FeGa3 (P42/mnm), Zr substituting for Ga (2-fold site), 1 in 24 by DFT (r2SCAN) (remark: doubtful) => lattice constant a 6.317 Å, lattice constant c 6.297 Å, mean distance from the doped site to its 2 nearest neighbours 2.569 Å, change in volume per atom 1.095 %
Ta2Mn3Ge (R-3m), neutral germanium monovacancy (V_Ge), 24-atom cell by DFT (r2SCAN) => mean outward shift of the defect site's first shell of neighbours -0.138 Å, largest shift of a host atom 0.165 Å
LaCrS3 (Pnma), (001)-oriented surface, 6.5 Å film by DFT (r2SCAN) => largest spin moment on one atom 2.955 μB
Mg2PdZn5 (I4/mmm) by MS1 => density of states within about 0.4 eV of the Fermi level 0.300 states/eV per atom
Mg4Ni5Sn6 (Cm), neutral Mg vacancy (site 4 of 4), 45-atom cell, from the pure elements by r2SCAN+rVV10 => defect formation energy 2.19 eV
La7YCo3 (P3), neutral yttrium on the lanthanum site (Y_La) (site 3 of 3), 33-atom cell, from the pure elements by DFT (r2SCAN) => defect formation energy 0.07 eV
Ni2Cu (C2/c), (001)-oriented surface, 6.1 Å film by MACE-MPA-0 (machine-learned potential) => surface energy 1.72 J/m2
Ni7Cu3 (C2/m), (100) surface, 12.3 Å film by DFT (r2SCAN) => work function 4.57 eV
CuZnO2 (P3m1), bismuth atom occupying a copper lattice site (Bi_Cu), 25% Bi by DFT (r2SCAN) => lattice constant a 3.247 Å, lattice constant c 5.498 Å, mean distance from the doped site to its 4 nearest neighbours 2.230 Å, change in volume per atom 7.423 %
Hf12CoPt3 (Fm-3) by DFT (PBEsol) => energy of formation -0.41 eV/atom
pyrite-type GeN2 (Pa-3), F substituting for N, 1 in 16 by DFT (PBEsol) => calculated widest gap near the Fermi level 1.993 eV, calculated gap between filled and empty levels 1.993 eV
RbMoPO5Cl (P4/nmm) by DFT (PBEsol) => net moment 0.11 μB/atom
In5Sn2Bi4 (P2/m), neutral bismuth on the indium site (Bi_In) (site 2 of 3), 33-atom cell by vdW-DF3-opt2 => density of states within about 0.4 eV of the Fermi level 0.508 states/eV per atom
Mg2RuIn (P63/mmc), (0001) surface, 8.3 Å film by PBEsol+DMFT => largest lasting moment of a d shell in the paramagnet 0.114 μB, largest instantaneous moment of a d shell 1.366 μB, mass enhancement of the quasiparticles 1.140
Mg4AgIn5, (110) slab, about 9 Å thick by hybrid DFT (HSE06) => calculated band gap 0.00 eV
Zr2BTe (P63/mmc), (11-20)-oriented surface, 3.6 Å film by hybrid DFT (HSE06) (remark: doubtful: it includes the strain energy of another functional's geometry) => surface energy 1.50 J/m2
K3Cl2I (P-3m1), (11-20)-oriented surface, 4.6 Å film by hybrid DFT (HSE06) => calculated band gap 4.80 eV
Rb3KNa2Bi2 (P3m1), neutral Li interstitial, 32-atom cell by DFT (PBEsol) => calculated gap between filled and empty levels 0.000 eV
ErPdAsP (P4/nmm) by v2-sregTM => density of states within about 0.4 eV of the Fermi level 1.004 states/eV per atom, spin polarisation near the Fermi level -35.16 %, largest spin moment on one atom 2.773 μB
Zr6RuTe2 (P-62m) by PET-OMat-S (machine-learned potential) => bulk modulus 103 GPa
KGeF2I (P21/m) by DFT (PBEsol) => energy of formation -1.95 eV/atom
MnPd6Bi (P4/mmm), platinum atom occupying a palladium lattice site (Pt_Pd) (next to 2 Bi, 2 Mn and 8 Pd), 1 in 24 by MACE-MPA-0 (machine-learned potential) => substitution energy 0.05 eV
Mg2Zn3Ga4 (Fmmm), cadmium atom occupying a gallium lattice site (Cd_Ga), 1 in 16 by BEEF-vdW => density of states within about 0.4 eV of the Fermi level 0.331 states/eV per atom
Cd5HgS3Se3 (P3m1) by hybrid DFT (HSE06) => calculated widest gap near the Fermi level 1.043 eV, calculated gap between filled and empty levels 1.043 eV
Ti2Pt9In (P4/mmm), neutral platinum monovacancy (V_Pt) (site 4 of 4), 24-atom cell by DFT (r2SCAN) => density of states within about 0.4 eV of the Fermi level 0.410 states/eV per atom
AuCu2Sn3 (R-3) by DFT (r2SCAN) => energy of formation -0.05 eV/atom
La2Pd3ZnGe4 (C222), indium atom occupying a germanium lattice site (In_Ge) (site 2 of 3), 1 in 12 by HSEsol => density of states within about 0.4 eV of the Fermi level 0.331 states/eV per atom
La2Ni4GeSi3 (P-4m2), neutral germanium on the silicon site (Ge_Si) (4-fold site), 30-atom cell by DFT (PBEsol) => density of states within about 0.4 eV of the Fermi level 0.643 states/eV per atom
NiCu4Al2 (Cm), (010)-oriented surface, 8.9 Å film by mTASK => calculated band gap 0.00 eV
Co2Pt2Ni3 (R3m), (11-20)-oriented surface, 6.5 Å film by DFT (r2SCAN) => density of states within about 0.2 eV of the Fermi level 0.862 states/eV per atom, spin polarisation near the Fermi level -61.27 %, largest spin moment on one atom 2.191 μB
Mg4PdAg2 (R-3m), platinum atom occupying a silver lattice site (Pt_Ag), 1 in 8 by mBEEF => density of states within about 0.4 eV of the Fermi level 0.326 states/eV per atom
MnIr4 (I4/m), (110)-oriented surface, 8.5 Å film by PBEsol+DMFT (remark: not the ground state) => largest lasting moment of a d shell in the paramagnet 3.268 μB, largest instantaneous moment of a d shell 3.513 μB